[rev-vdW-DF2] the reaction cyclo[CH(O)CHCHCHCH]* → cyclo[CCHCH(O)CHCH]* + H* on Ru(10-11) (remark: not checked against measurements): reaction energy for separately adsorbed reactants and products = -0.06 eV
[rev-vdW-DF2] decomposition of surface-bound SiH2OH to surface-bound SiHOH and hydrogen adatom on Mo(110) (remark: not checked against measurements): reaction energy for separately adsorbed reactants and products = -0.43 eV